Calculated properties

With PBEsol on HSE06 geometries, we obtain for Y on the Sn site in rutile stannic oxide (charge +1, spin 1, about C2v symmetry, nucleus: Sn with 6 O at 1.99 to 2.16 Å, 2.16 Å from the atom with the most spin, mean of 2 alike) (remark: not a gapped ground state in this method; the isotropic part lacks core polarization) an isotropic ¹¹⁹Sn hyperfine coupling a of 80.0 MHz and an axial ¹¹⁹Sn hyperfine coupling b (A∥ = a + 2b) of 1.96 MHz.